{"formula": "CsRb2SbCl6", "sg": "R3", "xc": "r2SCAN+rVV10", "mean Bader effective charge Q_B of Cs [e]": 0.87, "mean Bader effective charge Q_B of Rb [e]": 0.88, "mean Bader effective charge Q_B of Sb [e]": 1.72, "mean Bader effective charge Q_B of Cl [e]": -0.72}
{"formula": "Ca3F7", "sg": "No. 12", "xc": "HSE06", "calculated smallest direct gap [eV]": 3.21}
{"formula": "Sr2Mn2O5", "sg": "No. 55", "xc": "r2SCAN+U shifted to the HSE06 gap", "real part of the refractive index for E ∥ a at 589 nm": 2.34, "n (E ∥ b, λ = 589 nm)": 2.31, "refractive index n_c at 589 nm": 2.27}
{"formula": "CoIr5Al6", "sg": "Cmmm", "xc": "r²SCAN", "mean Co Bader volume [Å^3]": 14.9, "mean Ir Bader volume [Å^3]": 23.5, "mean Al Bader volume [Å^3]": 4.3}
{"formula": "Y8NiAu2", "sg": "No. 12", "xc": "r²SCAN", "stiffness matrix element C11 [GPa]": 83.3, "stiffness matrix element C12 [GPa]": 36.7, "stiffness matrix element C13 [GPa]": 45.4, "stiffness matrix element C22 [GPa]": 96.1, "stiffness matrix element C23 [GPa]": 41.9, "stiffness matrix element C33 [GPa]": 83.2}
{"formula": "C15H16N2S", "sg": "P-1", "xc": "r2SCAN+rVV10 shifted to the HSE06 gap", "photon energy hν at the 1 per micron onset of direct absorption [eV]": 4.22, "calculated absorption threshold measured from the band-gap energy [eV]": 0.16, "photon energy hν at the 10 per micron onset of direct absorption [eV]": 4.35, "α_direct at λ = 589 nm [per μm]": 0.00, "η_max of an ideal 0.5 μm thick solar cell (direct transitions only) [%]": 0.0}
{"formula": "C5H2S4", "sg": "P212121", "xc": "r2SCAN+rVV10", "electron effective mass m* [m_0]": 1.40}
{"formula": "LaZn10Al2", "sg": "No. 69", "xc": "r²SCAN", "N_5d(E_F) of La in states/(eV·La atom)": 0.60, "N_4f(E_F) of La in states/(eV·La atom)": 0.13, "N_3d(E_F) of Zn in states/(eV·Zn atom)": 0.008, "N_3p(E_F) of Al in states/(eV·Al atom)": 0.24}
{"formula": "Sr5PoSe4", "sg": "No. 87", "xc": "r2SCAN+rVV10", "energy separation between the two highest valence bands [eV]": 0.00}
{"formula": "LiSc3Pa3S8", "sg": "No. 166", "xc": "r²SCAN", "saturation magnetization [T]": 0.14, "P(E_F) [%]": 13}
{"formula": "ScMg2In4", "sg": "No. 65", "xc": "r²SCAN", "ratio of absorption cross-section to particle volume for a small sphere suspended in water at wavelengths of 400 to 700 nm [μm²/μm³]": 15, "ratio of absorption cross-section to particle volume for a small sphere suspended in water at wavelengths of 700 to 1350 nm [μm²/μm³]": 3.7}
{"formula": "Na2C2 (sodium carbide)", "sg": "No. 142", "xc": "HSE06", "calculated smallest direct gap [eV]": 4.81, "calculated SOC-corrected band gap [eV]": 4.68}